Formula & Symmetry & Case & Theory & Result \\
\hline
Ca$_{2}$Zn$_{3}$ & P$\bar{3}$m1 & - & r2SCAN & formation energy from the elements -0.2 eV/atom \\
ZrRhNiCu & Pmmm & ε = +4.5% along [001], all other strain components zero & r2SCAN & lowest Γ-point phonon frequency excluding acoustic modes (imaginary reported as negative) 133.5 cm^-1 \\
ordered Mg$_{0.5}$Zn$_{0.5}$Te & I$\bar{4}$2d & ε$_{biax}$ = +1% in the (110) plane, all other strains zero & HSE06 & mean nearest-neighbour (NN) spacing 2.716 Å; minimum first-shell distance around Zn 2.686 Å; first-shell Zn bond distance (max.) 2.692 Å \\
LiZr$_{3}$ & Cmcm & - & optB88-vdW & calculated energy band gap 0.0 eV \\
ordered Mg$_{0.5}$Zn$_{0.5}$Se & P$\bar{4}$m2 & at 2 GPa & PET-OMat-S (machine-learned potential) & average lattice thermal conductivity at 300 K 13.39 W/m·K; κ$_{ph}$(300 K) perpendicular to the c axis 13.88 W/m·K; κ$_{ph}$ ∥ c at 300 K 12.42 W/m·K; lattice thermal conductivity (κ$_{xx}$ + κ$_{yy}$ + κ$_{zz}$)/3 at 300 K with one isotope per element 14.07 W/m·K \\
Ti5Ru4Al & P4/mmm & - & r2SCAN+SOC & DOS near E$_{F}$ (about ±0.2 eV) 0.484 states/eV per atom \\
MgBiO3 & R-3 & -2% biaxial strain in the (10-10) plane & HISS & lowest Γ-point phonon frequency excluding acoustic modes (imaginary reported as negative) 102.4 cm^-1 \\
ordered Ga$_{0.4}$Al$_{0.6}$P & I$\bar{4}$m2 & - & r2SCAN & lowest Γ-point phonon frequency excluding acoustic modes (imaginary reported as negative) 83.87 cm^-1; average lattice thermal conductivity at 300 K 41.85 W/m·K; κ$_{ph}$(300 K) perpendicular to the c axis 49.84 W/m·K; lattice thermal conductivity (κ$_{xx}$ + κ$_{yy}$ + κ$_{zz}$)/3 at 300 K with one isotope per element 42.84 W/m·K \\